{"compound": "reaction Hf(CH3)(NH2)Cp2* → Hf(NH2)Cp2* + CH3* on Hf/N-terminated HfN(100)", "method": "rev-vdW-DF2", "remark": "this method puts whole depositions too far uphill", "reaction energy with each species adsorbed separately [eV]": -0.27}
{"compound": "MoC", "space_group": "P-6m2", "system": "Rh migration by the vacancy mechanism, on Mo's site, paired with a vacancy of Mo", "method": "r2SCAN meta-GGA", "Bader charge on Rh at the saddle point [e]": 0.48, "transition-state rhodium magnetic moment [Bohr magnetons]": 0, "defect relaxation volume in the saddle-point configuration [Å3]": 0.7, "nearest rhodium-carbon distance at the transition state [Å]": 1.90}
{"compound": "O interstitial near the Al2O3/Al0.25Ga0.75N(0001) interface", "system": "0.9 Å into the amorphous Al2O3 from interface 1, the Ga face, (0001), of Al0.25Ga0.75N against Al2O3, bonded to 3 Al at charge +1, bonded to 3 Al at charge -2", "method": "HSE06 hybrid DFT", "remark": "one site in one model; the glass itself may hold the carrier; the defect moves or rebonds away from this site; its depth differs with its charge; this method missed its lab check; includes rebonding", "vertical charge transition level above the Al0.25Ga0.75N VBM (charge +1 → 0) [eV]": 2.39, "lattice relaxation energy following the vertical +1 → 0 transition [eV]": 1.66, "configuration-coordinate difference ΔQ between the +1 and 0 charge states [amu^½ Å]": 8.9}
{"compound": "zirconium trialuminide (ZrAl3)", "space_group": "I4/mmm", "system": "D0_23, relaxed tension along [100]", "method": "r2SCAN meta-GGA", "ρv² of the slowest elastic wave at 10% elongation [GPa]": 30.1}
{"compound": "loss of one H atom from adsorbed CH3OH to the Ir(111) surface, leaving CH2OH* and H*, at a PF3 precoverage of 2.9 per nm²", "system": "in-plane cell area 1.03 nm²", "method": "harmonic transition-state theory on rev-vdW-DF2", "remark": "this method missed its lab check on clean surfaces' barriers; any barrier to entering the layer is left out", "log10 γ (reaction probability per gas-phase collision with the surface, no blocking by the layer, 300 °C)": -2.8}
{"compound": "a 2-atom Co cluster on Si(111), with one H on each top Si atom", "system": "lowest form found, including any reaction with the surface", "method": "r2SCAN+rVV10", "remark": "this method missed its lab check; an atom lies within the surface; the lowest form lies wholly beneath the top layer; it reacts with the surface, and a lower structure may well be missing; the reference is hcp Co, though this method puts fcc lower", "energy per atom relative to the bulk metal [eV]": 1.46}
{"compound": "substitutional Pd impurity at a lattice site 4.6 Å beneath the (110) surface of Nb", "method": "r2SCAN+rVV10 on rescaled rev-vdW-DF2 geometries", "remark": "the same calculation in rev-vdW-DF2 missed its lab check on pure metals", "substitutional formation energy E_form (Pd supplied by solid palladium, Nb removed to solid niobium) [eV]": -0.93}
{"compound": "alpha-quartz silica", "space_group": "P3221", "system": "gallium substitutional on silicon complexed with a gallium substitutional on silicon (Ga_Si–Ga_Si), charge -1, spin 1/2, about C1 symmetry, nucleus: Si with 4 O at 1.58 to 1.63 Å, 3.62 Å from the atom with the most spin", "method": "r2SCAN on HSE06 geometries", "spin density integrated over the atom's Voronoi cell [electrons]": 0.000}
{"compound": "pristine Pt(111)", "system": "ordered monolayer of the amine C6H7N (R-NH2 → RNH2*, R = phenyl), 3.75 molecules/nm², 1 per cell", "method": "rev-vdW-DF2", "remark": "this kind of calculation missed its lab check; such tilts were far too large", "tail tilt angle θ from the surface normal [degrees]": 48}
{"compound": "gaseous WCl5(OtBu)", "system": "name: (tert-butoxo)pentachlorotungsten", "method": "binary-encounter-Bethe (BEB) theory on Hartree-Fock orbitals with an ωB97M-V threshold", "remark": "not checked against measurements", "maximum total electron ionization cross section σ_max [Å²]": 30.2, "electron energy at the peak of the ionisation cross section [eV]": 76}
{"compound": "amorphous InGaZnO4 with 6.9 OH per nm²", "system": "band of the Ga-O stretch of OH bonded to two Ga (the higher in wavenumber of 2 such; one mode per cell) at the reacting site after the step O-GaMe2* + H2O → O-GaMe(OH)* + CH4 (earlier: GaMe3 binds at O-H and loses Me as CH4), 1.2 nm² cell", "method": "rev-vdW-DF2", "remark": "not checked against measurements; one small patch, and a learned potential made the glass; the product may have lower forms", "out-of-plane IR intensity per cell [km/mol]": 0.9}
{"compound": "BCl3* on bixbyite In2O3(111) fluorinated to 10.1 F per nm²", "system": "associative (non-dissociative) adsorption at 0.56 nm⁻²", "method": "ωB97M-V//r2SCAN+rVV10", "remark": "not checked against measurements; one of several forms of this termination; a bond of the surface opens", "electronic adsorption energy ΔE_ads, exothermic negative [eV]": -1.71}